Relaxed structures from a DFT study of interstitial H near the interface of SiO2 on the polar faces of 4H-SiC (model 3)

They can include metastable forms and reference structures, such as a clean host or a free molecule. Learned potentials proposed many of the starting structures, and made any amorphous part.

A periodic cell (C91H9O62Si119, net moment 1 μB), relaxed in r2SCAN:
281
Lattice="11.0972 0 0 -0.4268 11.089 0 -0.2774 0.1456 26.3739" pbc="T T T"
C 4.121 4.499 0.592
C 3.271 7.488 0.577
C 0.035 0.055 0.734
C 8.029 0.791 0.658
C 5.027 1.528 0.685
C 1.956 2.187 0.738
C 10.127 3.015 0.714
C 7.133 3.767 0.664
C 1.152 5.224 0.73
C 6.31 6.712 0.746
C 5.506 9.648 0.663
C 9.295 5.97 0.779
C 0.331 8.176 0.777
C 8.507 8.986 0.807
C 2.413 10.413 0.828
Si 3.714 2.755 1.221
Si 9.769 1.266 1.261
Si 6.735 2.03 1.296
Si 0.724 3.5 1.321
Si 8.847 4.245 1.307
Si 5.848 4.984 1.291
Si 2.863 5.742 1.252
Si 8.027 7.207 1.329
Si 5.01 7.944 1.287
Si 4.187 10.887 1.268
Si -0.107 6.459 1.354
Si 2.026 8.66 1.361
Si 10.227 9.449 1.393
Si 7.171 10.187 1.357
Si 1.622 0.547 1.606
C 9.728 1.278 3.187
C 6.725 2.023 3.186
C 3.721 2.763 3.151
C 0.745 3.5 3.215
C 8.853 4.238 3.202
C 5.857 4.982 3.181
C 2.883 5.732 3.165
C -0.099 6.461 3.238
C 8.014 7.219 3.216
C 5.008 7.943 3.185
C 2.038 8.668 3.248
C 7.163 10.165 3.229
C 4.167 10.89 3.185
C 10.175 9.427 3.27
C 1.612 0.545 3.397
Si 6.299 0.3 3.837
Si 8.438 2.511 3.825
Si 5.435 3.257 3.806
Si 2.457 4.002 3.815
Si 10.563 4.738 3.847
Si 7.575 5.477 3.824
Si 4.582 6.217 3.819
Si 6.721 8.434 3.836
Si 3.741 9.17 3.849
Si 3.342 1.049 3.872
Si 0.309 1.795 3.893
Si 1.609 6.945 3.859
Si 9.724 7.698 3.866
Si 0.765 9.887 3.933
Si 8.877 10.654 3.861
C 6.3 0.295 5.731
C 8.436 2.513 5.725
C 5.442 3.257 5.707
C 2.461 4.001 5.72
C 10.571 4.74 5.742
C 7.578 5.477 5.721
C 4.586 6.218 5.717
C 6.72 8.429 5.732
C 3.739 9.174 5.746
C 3.329 1.046 5.76
C 0.32 1.788 5.774
C 1.61 6.952 5.753
C 9.718 7.696 5.758
C 0.76 9.901 5.806
C 8.868 10.648 5.754
Si 6.723 2.023 6.342
Si 8.863 4.244 6.348
Si 5.867 4.985 6.336
Si 1.61 0.553 6.393
Si 9.712 1.286 6.375
Si 3.741 2.774 6.358
Si 0.757 3.515 6.374
Si 2.887 5.722 6.365
Si -0.097 6.466 6.378
Si 8.007 7.201 6.359
Si 5.013 7.937 6.363
Si 2.041 8.669 6.402
Si 10.142 9.416 6.403
Si 7.155 10.149 6.362
Si 4.171 10.895 6.375
C 6.72 2.02 8.226
C 3.734 2.773 8.241
C 8.872 4.249 8.231
C 5.867 4.987 8.222
C 8.013 7.204 8.244
C 1.604 0.551 8.286
C 9.716 1.281 8.252
C 0.761 3.514 8.264
C 2.883 5.724 8.257
C -0.091 6.477 8.269
C 5.009 7.933 8.254
C 2.035 8.674 8.292
C 10.144 9.42 8.295
C 7.156 10.141 8.251
C 4.162 10.892 8.258
Si 7.156 3.754 8.83
Si 10.988 0.058 8.925
Si 8.007 0.783 8.858
Si 5.003 1.538 8.869
Si 2.039 2.281 8.905
Si 10.146 3.004 8.87
Si 4.157 4.491 8.872
Si 1.179 5.24 8.903
Si 9.299 5.981 8.876
Si 6.308 6.713 8.863
Si 3.306 7.437 8.92
Si 0.329 8.197 8.94
Si 8.442 8.916 8.915
Si 5.444 9.658 8.881
Si 2.457 10.401 8.912
C 8 0.771 10.731
C 7.163 3.756 10.695
C 6.318 6.718 10.743
C 10.98 0.065 10.837
C 4.993 1.536 10.754
C 2.036 2.271 10.807
C 10.145 2.994 10.751
C 4.169 4.498 10.758
C 1.163 5.251 10.8
C 9.315 5.986 10.763
C 3.297 7.433 10.832
C 8.453 8.908 10.83
C 5.44 9.651 10.767
C 2.453 10.405 10.809
C 0.334 8.213 10.863
Si 6.72 2.024 11.283
Si 8.88 4.249 11.309
Si 5.882 4.989 11.307
Si 1.603 0.554 11.438
Si 9.664 1.295 11.423
Si 0.739 3.517 11.414
Si 8.022 7.163 11.435
Si 5.021 7.92 11.391
Si 7.151 10.141 11.386
Si 4.169 10.894 11.391
Si 3.751 2.792 11.469
Si 2.87 5.689 11.481
Si -0.091 6.484 11.462
Si 2.048 8.696 11.493
Si 10.146 9.44 11.513
H 2.526 3.966 12.181
C 6.718 2.005 13.094
C 8.903 4.262 13.132
C 5.855 4.992 13.125
C 1.606 0.595 13.324
C 0.69 3.521 13.312
C 5.029 7.89 13.266
C 7.138 10.118 13.261
C 4.189 10.888 13.276
C 9.611 1.304 13.35
C -0.066 6.496 13.384
C 8.025 7.118 13.364
C 2.078 8.731 13.432
C 3.811 2.779 13.49
C 2.868 5.704 13.473
C 10.151 9.468 13.478
Si 6.322 0.341 13.773
Si 0.234 1.795 13.849
Si 6.739 8.362 13.847
Si 3.361 1.022 13.929
Si 8.286 2.661 13.86
Si 5.656 3.306 13.901
Si 10.506 4.771 13.894
Si 7.536 5.274 13.883
Si 4.64 6.151 13.872
Si 1.641 7.012 14.048
Si 9.712 7.692 14.018
Si 3.853 9.167 13.967
Si 8.775 10.668 13.999
Si 2.386 3.921 14.067
Si 0.802 9.999 14.07
C 7.172 3.737 15.113
O 6.44 0.562 15.39
O 0.085 1.855 15.462
O 10.207 4.843 15.525
O 4.878 5.95 15.482
H 9.697 7.66 15.501
O 6.703 8.265 15.474
O 3.414 0.836 15.552
O 4.22 9.146 15.601
O 8.453 10.687 15.635
O 2.034 3.634 15.701
O 1.739 7.211 15.688
O 1.001 10.244 15.719
H 7.179 3.732 16.199
Si 0.997 2.639 16.536
Si 5.546 8.754 16.499
Si 7.104 11.112 16.454
Si 2.387 0.162 16.604
Si 10.506 4.88 17.113
Si 4.716 6.055 17.077
Si 1.856 6.753 17.236
O 6.294 9.961 17.285
O 1.69 1.438 17.352
O 7.905 1.211 17.464
O -0.028 3.416 17.519
O 0.597 5.848 17.526
O 3.179 5.878 17.477
O 5.211 7.543 17.517
O 5.514 4.87 17.807
O 2.719 10.523 17.816
O 9.315 5.499 18.026
O 1.826 7.849 18.426
Si 7.603 1.669 18.963
O 7.04 3.182 19.018
Si 5.725 4.103 19.212
Si 9.624 6.268 19.449
O 10.505 7.648 19.43
Si 2.583 10.527 19.429
O 4.467 3.17 19.625
O 6.532 0.68 19.689
Si 0.908 8.217 19.723
O 8.999 1.608 19.782
O 1.158 9.828 19.843
O 3.837 9.613 19.92
O 8.176 6.671 20.021
O 3.07 0.934 20.064
O 5.976 5.215 20.356
O 10.423 5.167 20.352
O 5.882 7.87 20.513
Si 3.85 2.178 20.761
Si 6.77 6.551 20.797
Si 4.779 8.932 21.044
O 1.355 7.619 21.172
Si 6.282 0.599 21.303
Si 9.055 1.69 21.389
O 5.031 1.546 21.675
O 2.921 3.046 21.752
O 9.412 3.188 21.834
Si 10.357 4.493 21.819
O 5.582 10.158 21.757
O 10.132 0.659 21.998
O 7.608 1.23 21.985
O 3.814 8.125 22.048
O 2.795 5.695 22.09
Si 2.468 7.272 22.298
O 0.694 4.137 22.445
O 7.105 6.39 22.378
Si 2.297 4.25 22.623
O 9.648 5.572 22.769
O 8.738 9.637 23.248
Si 8.26 6 23.429
Si 9.502 11.057 23.438
O 2.012 7.596 23.857
O -0.126 11.016 24.106
O 2.71 4.186 24.204
O 8.669 7.28 24.308
Si 8.057 8.743 24.414
O 9.032 0.835 24.457
O 7.783 4.906 24.49
O 6.45 8.618 24.512
O 5.285 4.144 24.595
O 7.137 2.43 24.653
O 4.078 6.41 24.748
O 3.958 9.115 24.676
O 5.961 11.104 24.653
Si 3.167 7.735 25.044
Si 3.92 4.827 25.099
Si 7.593 0.993 25.18
Si 6.762 3.88 25.186
Si 5.384 9.676 25.181
Si 0.822 0.392 25.553
O 1.362 1.967 25.691
O 8.538 9.444 25.781
O 1.746 10.549 25.776
H 4.757 1.656 25.96
H 9.883 3.184 25.99
H 0.821 5.364 26.005
H 6.051 6.856 26.024
H 9.054 6.13 26.064
H 0.053 8.333 26.053

A periodic cell (C91H9O62Si119, charge +1), relaxed in HSE06:
281
Lattice="11.0972 0 0 -0.4268 11.089 0 -0.2774 0.1456 26.3739" pbc="T T T"
C 4.118 4.492 0.608
C 3.276 7.482 0.599
C 8.032 0.787 0.676
C 5.028 1.524 0.705
C 1.956 2.181 0.75
C 10.129 3.012 0.734
C 7.132 3.763 0.682
C 5.508 9.644 0.685
C 0.037 0.054 0.751
C 1.153 5.22 0.75
C 9.296 5.967 0.797
C 6.31 6.708 0.766
C 0.333 8.172 0.796
C 8.511 8.98 0.817
C 2.411 10.411 0.835
Si 3.712 2.749 1.236
Si 9.771 1.263 1.274
Si 6.737 2.026 1.309
Si 0.726 3.496 1.338
Si 8.847 4.242 1.319
Si 5.846 4.979 1.301
Si 2.866 5.738 1.266
Si 8.028 7.204 1.345
Si 5.011 7.94 1.304
Si 4.187 10.883 1.28
Si -0.106 6.456 1.368
Si 2.029 8.658 1.373
Si 10.228 9.446 1.404
Si 7.175 10.182 1.367
Si 1.624 0.543 1.62
C 9.729 1.275 3.201
C 6.727 2.02 3.2
C 3.721 2.759 3.167
C 0.747 3.497 3.233
C 8.854 4.235 3.216
C 5.858 4.979 3.195
C 2.885 5.729 3.18
C 8.016 7.216 3.23
C 5.01 7.94 3.202
C 7.166 10.162 3.241
C 4.168 10.887 3.198
C -0.097 6.459 3.254
C 2.039 8.666 3.263
C 10.176 9.426 3.284
C 1.614 0.542 3.412
Si 6.301 0.297 3.842
Si 8.439 2.508 3.831
Si 5.437 3.253 3.811
Si 2.459 4 3.821
Si 7.578 5.474 3.827
Si 4.584 6.214 3.824
Si 6.725 8.432 3.84
Si 3.344 1.045 3.877
Si 0.31 1.791 3.899
Si 10.564 4.734 3.852
Si 1.611 6.943 3.863
Si 9.725 7.697 3.87
Si 3.743 9.169 3.853
Si 0.766 9.886 3.937
Si 8.879 10.652 3.867
C 6.301 0.293 5.739
C 8.437 2.511 5.734
C 5.444 3.254 5.714
C 2.464 3.999 5.732
C 10.573 4.738 5.75
C 7.583 5.475 5.726
C 4.589 6.216 5.728
C 6.726 8.428 5.735
C 3.329 1.04 5.766
C 0.32 1.784 5.781
C 1.613 6.95 5.763
C 9.72 7.697 5.763
C 3.741 9.174 5.752
C 0.759 9.903 5.812
C 8.869 10.648 5.763
Si 6.725 2.02 6.342
Si 3.743 2.765 6.348
Si 8.866 4.241 6.347
Si 5.875 4.981 6.326
Si 5.022 7.94 6.348
Si 1.611 0.552 6.395
Si 9.713 1.284 6.377
Si 0.756 3.508 6.366
Si 2.89 5.72 6.357
Si -0.1 6.467 6.368
Si 8.01 7.2 6.356
Si 2.039 8.676 6.389
Si 10.143 9.416 6.403
Si 7.158 10.149 6.362
Si 4.173 10.893 6.376
C 6.72 2.018 8.229
C 3.733 2.758 8.233
C 8.877 4.247 8.235
C 5.879 4.984 8.216
C 8.016 7.203 8.244
C 5.024 7.94 8.239
C 1.606 0.555 8.296
C 9.718 1.28 8.256
C 0.76 3.502 8.259
C 2.887 5.724 8.284
C -0.098 6.481 8.263
C 2.029 8.686 8.281
C 10.146 9.419 8.297
C 7.16 10.14 8.253
C 4.163 10.89 8.264
Si 7.166 3.748 8.826
Si 4.19 4.456 8.821
Si 10.989 0.057 8.926
Si 8.01 0.782 8.854
Si 5.006 1.531 8.869
Si 2.041 2.279 8.913
Si 10.146 2.999 8.872
Si 1.141 5.226 8.853
Si 9.296 5.979 8.875
Si 6.314 6.713 8.852
Si 3.322 7.486 8.853
Si 0.327 8.2 8.936
Si 8.444 8.916 8.913
Si 5.451 9.664 8.878
Si 2.457 10.407 8.915
C 8 0.772 10.724
C 7.166 3.756 10.691
C 4.173 4.46 10.732
C 6.318 6.715 10.731
C 10.98 0.066 10.835
C 4.985 1.539 10.758
C 2.045 2.288 10.828
C 10.159 2.998 10.756
C 1.156 5.237 10.778
C 9.324 5.985 10.763
C 3.311 7.473 10.783
C 8.452 8.905 10.826
C 5.44 9.652 10.765
C 2.451 10.4 10.816
Si 2.895 5.721 10.925
C 0.336 8.211 10.86
Si 6.72 2.022 11.274
Si 8.887 4.249 11.31
Si 5.89 4.99 11.294
Si 1.6 0.555 11.441
Si 9.662 1.294 11.419
Si 0.747 3.504 11.43
Si 8.024 7.161 11.43
Si 5.041 7.921 11.385
Si 7.154 10.143 11.379
Si 4.167 10.891 11.397
Si 3.747 2.769 11.488
Si -0.09 6.495 11.469
Si 2.034 8.698 11.504
Si 10.141 9.442 11.511
H 2.545 5.521 12.761
C 6.708 2.001 13.079
C 8.908 4.262 13.132
C 5.831 4.982 13.103
C 7.133 10.116 13.248
C 1.596 0.59 13.321
C 9.599 1.308 13.333
C 0.721 3.53 13.32
C 5.015 7.877 13.255
C 4.182 10.885 13.282
C -0.064 6.493 13.384
C 8.011 7.107 13.352
C 2.076 8.71 13.443
C 3.781 2.786 13.479
C 10.143 9.463 13.465
Si 6.32 0.339 13.767
Si 0.222 1.791 13.842
Si 8.275 2.659 13.846
C 2.838 5.668 13.825
Si 6.735 8.363 13.834
Si 3.346 1.014 13.939
Si 5.645 3.298 13.886
Si 10.511 4.769 13.908
Si 7.523 5.264 13.869
Si 4.667 6.146 13.917
Si 9.694 7.688 14.006
Si 3.853 9.162 13.97
Si 8.768 10.671 13.989
Si 0.79 9.994 14.065
Si 2.368 3.851 14.195
Si 1.582 7.044 14.17
C 7.157 3.733 15.088
O 6.449 0.575 15.376
O 0.031 1.821 15.446
O 10.248 4.856 15.537
O 5.043 5.973 15.493
H 9.672 7.656 15.485
O 6.714 8.295 15.455
O 3.373 0.831 15.561
O 4.229 9.125 15.595
O 8.452 10.7 15.617
O 0.985 10.224 15.702
O 2.003 3.51 15.778
O 1.555 7.321 15.785
H 7.161 3.735 16.172
Si 7.112 11.129 16.447
Si 5.566 8.767 16.494
Si 2.358 0.126 16.611
Si 0.91 2.553 16.577
Si 10.519 4.857 17.137
Si 4.769 6.085 17.076
O 3.205 5.943 17.334
Si 1.83 6.754 17.282
O 6.301 9.98 17.268
O 1.595 1.346 17.375
O 7.911 1.222 17.457
O -0.126 3.349 17.522
O 5.256 7.566 17.524
O 0.684 5.712 17.581
O 5.497 4.886 17.838
O 2.698 10.492 17.816
O 9.344 5.539 18.015
O 1.824 7.784 18.514
Si 7.603 1.669 18.96
O 7.032 3.178 19.003
Si 5.722 4.095 19.228
Si 2.572 10.519 19.435
Si 9.608 6.278 19.462
O 10.493 7.651 19.453
O 4.464 3.162 19.625
O 6.533 0.678 19.677
O 8.996 1.6 19.779
Si 0.889 8.211 19.78
O 3.827 9.611 19.923
O 1.151 9.819 19.854
O 3.059 0.933 20.049
O 8.149 6.679 19.999
O 5.985 5.193 20.378
O 10.383 5.17 20.367
O 5.849 7.844 20.531
Si 3.841 2.17 20.758
Si 6.762 6.543 20.805
Si 4.763 8.927 21.049
O 1.312 7.635 21.238
Si 6.278 0.591 21.288
Si 9.052 1.673 21.386
O 5.021 1.526 21.66
O 2.928 3.052 21.748
O 5.584 10.15 21.74
O 9.425 3.165 21.83
Si 10.352 4.478 21.827
O 10.117 0.637 22.004
O 7.599 1.227 21.971
O 2.783 5.707 22.102
O 3.785 8.144 22.058
Si 2.453 7.279 22.33
O 0.699 4.134 22.428
O 7.124 6.385 22.376
Si 2.297 4.252 22.62
O 9.646 5.532 22.803
O 8.764 9.621 23.276
Si 8.26 5.987 23.441
Si 9.504 11.051 23.451
O 2.018 7.59 23.894
O -0.124 11.04 24.121
O 2.709 4.186 24.202
O 8.671 7.267 24.318
Si 8.073 8.732 24.434
O 9.022 0.816 24.469
O 7.757 4.912 24.508
O 6.467 8.624 24.54
O 5.275 4.118 24.621
O 7.145 2.427 24.675
O 3.972 9.1 24.703
O 5.954 11.103 24.683
O 4.082 6.397 24.774
Si 3.914 4.814 25.108
Si 3.179 7.724 25.067
Si 7.591 0.988 25.195
Si 6.755 3.872 25.201
Si 5.393 9.67 25.203
Si 0.824 0.399 25.569
O 1.365 1.968 25.726
O 8.553 9.416 25.81
O 1.744 10.556 25.803
H 4.758 1.653 25.981
H 9.887 3.181 26.01
H 0.823 5.359 26.026
H 6.049 6.857 26.045
H 9.051 6.132 26.082
H 0.056 8.328 26.073

A periodic cell (C91H9O62Si119, net moment 1 μB), relaxed in HSE06:
281
Lattice="11.0972 0 0 -0.4268 11.089 0 -0.2774 0.1456 26.3739" pbc="T T T"
C 4.119 4.491 0.605
C 3.278 7.481 0.593
C 0.037 0.053 0.744
C 8.031 0.787 0.67
C 5.028 1.523 0.698
C 1.956 2.181 0.742
C 10.128 3.011 0.726
C 7.131 3.761 0.677
C 1.153 5.22 0.742
C 5.509 9.643 0.678
C 9.295 5.965 0.791
C 6.311 6.708 0.758
C 0.333 8.171 0.788
C 8.511 8.982 0.812
C 2.411 10.41 0.825
Si 3.712 2.747 1.233
Si 9.771 1.263 1.273
Si 6.736 2.024 1.308
Si 0.725 3.496 1.333
Si 8.847 4.24 1.318
Si 5.846 4.979 1.3
Si 2.865 5.737 1.264
Si 8.028 7.204 1.341
Si 5.013 7.939 1.302
Si 4.186 10.882 1.277
Si -0.106 6.454 1.364
Si 2.029 8.658 1.369
Si 10.229 9.446 1.403
Si 7.175 10.183 1.367
Si 1.625 0.543 1.615
C 9.728 1.274 3.194
C 6.726 2.019 3.195
C 3.721 2.757 3.158
C 0.745 3.496 3.223
C 8.853 4.234 3.209
C 5.858 4.978 3.187
C 2.884 5.728 3.17
C -0.099 6.458 3.245
C 8.015 7.216 3.222
C 5.01 7.94 3.194
C 7.165 10.163 3.236
C 4.168 10.885 3.19
C 2.039 8.666 3.253
C 10.175 9.426 3.277
C 1.613 0.542 3.403
Si 6.299 0.296 3.842
Si 8.438 2.507 3.831
Si 5.436 3.253 3.809
Si 2.457 3.998 3.816
Si 7.577 5.474 3.826
Si 4.583 6.214 3.82
Si 6.724 8.431 3.839
Si 3.343 1.043 3.875
Si 0.309 1.79 3.897
Si 10.563 4.734 3.851
Si 1.609 6.943 3.859
Si 9.724 7.696 3.869
Si 3.742 9.168 3.852
Si 0.765 9.886 3.935
Si 8.878 10.652 3.867
C 6.299 0.292 5.735
C 8.436 2.51 5.729
C 5.441 3.253 5.706
C 2.462 3.996 5.715
C 10.572 4.737 5.742
C 7.583 5.475 5.719
C 4.589 6.215 5.712
C 1.61 6.951 5.747
C 6.725 8.428 5.728
C 3.739 9.172 5.744
C 3.328 1.037 5.757
C 0.319 1.782 5.773
C 9.717 7.697 5.755
C 0.757 9.902 5.804
C 8.867 10.648 5.758
Si 6.721 2.021 6.343
Si 3.739 2.765 6.346
Si 8.865 4.242 6.349
Si 5.872 4.984 6.326
Si 5.02 7.936 6.349
Si 1.61 0.551 6.396
Si 9.713 1.284 6.377
Si 0.757 3.507 6.365
Si 2.888 5.719 6.35
Si -0.099 6.467 6.368
Si 8.008 7.199 6.357
Si 2.036 8.672 6.388
Si 10.142 9.415 6.403
Si 7.155 10.147 6.362
Si 4.17 10.891 6.377
C 6.717 2.019 8.226
C 3.729 2.757 8.22
C 0.761 3.502 8.248
C 8.875 4.247 8.232
C 5.875 4.986 8.204
C 2.884 5.723 8.241
C 8.013 7.202 8.241
C 5.021 7.936 8.229
C 7.155 10.139 8.249
C 1.605 0.552 8.292
C 9.716 1.281 8.252
C -0.097 6.481 8.252
C 2.026 8.681 8.269
C 10.143 9.418 8.293
C 4.16 10.888 8.26
Si 7.159 3.754 8.827
Si 4.172 4.467 8.824
Si 10.988 0.056 8.923
Si 8.006 0.782 8.851
Si 4.998 1.534 8.867
Si 2.04 2.282 8.909
Si 10.151 3.004 8.871
Si 1.158 5.23 8.859
Si 9.3 5.98 8.874
Si 6.306 6.71 8.851
Si 3.314 7.464 8.861
Si 0.33 8.194 8.932
Si 8.441 8.914 8.911
Si 5.444 9.656 8.879
Si 2.454 10.398 8.914
C 7.998 0.773 10.717
C 7.163 3.761 10.693
C 4.173 4.454 10.696
C 1.145 5.234 10.744
C 6.31 6.712 10.732
C 3.31 7.477 10.749
C 10.979 0.064 10.831
C 4.981 1.536 10.755
C 2.042 2.29 10.825
C 10.159 2.999 10.756
C 9.32 5.988 10.761
C 8.449 8.904 10.822
C 5.438 9.648 10.767
C 2.447 10.397 10.815
C 0.336 8.208 10.856
Si 2.89 5.714 11.139
Si 6.715 2.025 11.265
Si 8.886 4.252 11.308
Si 5.863 4.986 11.295
Si 1.6 0.557 11.435
Si 9.662 1.297 11.41
Si 0.754 3.524 11.428
Si 8.015 7.157 11.426
Si 5.019 7.912 11.387
Si 7.151 10.143 11.371
Si 4.162 10.889 11.393
Si 3.747 2.786 11.477
Si -0.078 6.481 11.461
Si 2.046 8.68 11.497
Si 10.143 9.437 11.503
H 2.78 5.627 12.923
C 6.706 2.003 13.071
C 8.908 4.266 13.133
C 5.808 4.986 13.113
C 7.133 10.122 13.24
C 1.595 0.587 13.318
C 9.601 1.312 13.322
C 0.734 3.538 13.332
C 5.009 7.869 13.27
C 4.177 10.886 13.283
C -0.055 6.492 13.384
C 8.005 7.107 13.352
C 3.774 2.794 13.488
C 2.078 8.694 13.454
C 10.14 9.461 13.46
Si 6.317 0.343 13.756
Si 0.225 1.796 13.836
Si 8.275 2.659 13.836
Si 6.732 8.37 13.831
Si 3.34 1.021 13.938
Si 5.638 3.296 13.882
Si 10.52 4.771 13.904
Si 7.512 5.262 13.865
Si 4.678 6.149 14.006
Si 9.695 7.683 13.997
Si 3.85 9.159 13.973
Si 8.77 10.676 13.978
C 2.86 5.678 14.099
Si 0.79 9.985 14.054
Si 2.374 3.87 14.248
Si 1.577 7.037 14.228
C 7.159 3.724 15.082
O 6.443 0.584 15.368
O 0.009 1.793 15.442
O 10.28 4.858 15.544
O 5.249 6.014 15.539
H 9.66 7.655 15.476
O 6.731 8.357 15.456
O 3.36 0.825 15.565
O 4.227 9.127 15.607
O 8.454 10.726 15.611
O 0.974 10.214 15.696
O 1.992 3.446 15.814
O 1.407 7.388 15.834
H 7.167 3.731 16.166
Si 7.113 11.154 16.433
Si 5.577 8.802 16.498
Si 2.345 0.107 16.603
Si 0.882 2.508 16.585
Si 10.556 4.839 17.137
Si 4.817 6.139 17.081
O 3.236 6.033 17.211
Si 1.818 6.763 17.269
O 6.303 10.02 17.277
O 1.556 1.297 17.391
O 7.903 1.251 17.449
O -0.154 3.314 17.528
O 0.754 5.637 17.609
O 5.291 7.616 17.558
O 2.695 10.477 17.812
O 5.464 4.933 17.907
O 9.385 5.546 18.008
O 1.829 7.747 18.546
Si 7.592 1.682 18.953
O 7.016 3.189 19.015
Si 5.709 4.105 19.262
Si 2.567 10.509 19.427
Si 9.613 6.27 19.46
O 10.49 7.647 19.47
O 4.454 3.164 19.65
O 6.525 0.687 19.674
O 8.983 1.608 19.777
Si 0.89 8.199 19.791
O 3.823 9.605 19.924
O 1.15 9.807 19.857
O 3.054 0.923 20.05
O 8.143 6.656 19.983
O 5.988 5.175 20.437
O 10.377 5.166 20.381
O 5.85 7.835 20.526
Si 3.832 2.157 20.767
Si 6.767 6.539 20.811
Si 4.762 8.917 21.042
Si 6.274 0.584 21.283
O 1.304 7.633 21.258
Si 9.043 1.672 21.384
O 5.012 1.509 21.667
O 5.588 10.14 21.73
O 2.918 3.033 21.764
O 9.415 3.161 21.837
Si 10.346 4.471 21.836
O 10.112 0.635 21.995
O 7.593 1.22 21.971
O 2.775 5.695 22.1
O 3.788 8.129 22.052
Si 2.454 7.269 22.334
O 0.694 4.12 22.434
O 7.146 6.42 22.38
Si 2.292 4.242 22.626
O 9.649 5.521 22.823
O 8.769 9.619 23.269
Si 9.505 11.052 23.445
Si 8.265 5.996 23.451
O 2.024 7.583 23.897
O -0.123 11.045 24.112
O 2.704 4.185 24.206
O 8.687 7.273 24.326
Si 8.077 8.735 24.432
O 9.021 0.815 24.46
O 7.735 4.926 24.507
O 6.472 8.625 24.53
O 5.267 4.102 24.617
O 7.156 2.431 24.667
O 3.979 9.093 24.695
O 5.956 11.104 24.676
O 4.087 6.391 24.767
Si 3.914 4.809 25.111
Si 3.186 7.719 25.068
Si 7.592 0.989 25.192
Si 6.75 3.87 25.201
Si 5.397 9.67 25.2
Si 0.824 0.399 25.565
O 1.365 1.968 25.716
O 8.549 9.427 25.804
O 1.745 10.557 25.792
H 4.759 1.652 25.974
H 9.884 3.179 26.003
H 0.822 5.359 26.018
H 6.05 6.855 26.038
H 9.051 6.128 26.077
H 0.054 8.328 26.065
